Computed values

PBE run on CoNi2Cu (P2/m), (010)-plane biaxial strain: -1.2% finished: density of states within about 0.2 eV of the Fermi level = 1.276 states/eV per atom, mean Fermi velocity = 2.395 10⁵ m/s, spin polarisation near the Fermi level = -72.17 %, largest spin moment on one atom = 1.619 μB